With HSE06+D3, we obtain for BBr3 (P63/m) (at 4 GPa) (remark: without LO-TO splitting) a top optical phonon of 830 cm⁻¹.
With SevenNet-l3i5 (machine-learned potential), we obtain for Bi2Sn2TeS4 (Cm) a highest zone-centre vibration of the computed cell of 215.1 cm⁻¹ and an energy of mixing from Sn2Bi2Te5 and Sn2Bi2S5 in the Cm structure of 1.269 meV/atom.
With HSE06+D3(BJ), we obtain for Sb4O4SeS (Pm) a calculated band gap of 2.6 eV.
Calculations on AuSrBaAs (F-43m) with LDA yield a volume of 28 Å³ per atom.
With HSE06, we obtain for Sc2FePd (P4/mmm) a density of states within about 0.4 eV of the Fermi level of 0.202 states/eV per atom and a highest zone-centre vibration of the computed cell of 337.4 cm⁻¹.
With r²SCAN+D3(BJ), we obtain for VSnTa2S8 (Pmm2) a density of states within about 0.4 eV of the Fermi level of 0.294 states/eV per atom, a spin polarisation near the Fermi level of -23.84 % and a largest spin moment on one atom of 1.451 μB.
With optB86b-vdW, we obtain for TaW2N3 (P4/mmm) a lowest optical phonon at the zone centre (negative if imaginary) of 121.3 cm⁻¹.
Calculations on AgCs2Br (P4/mmm) (in the Cs2AgI lattice) with HSE06 yield a calculated smallest direct gap of 1.913 eV.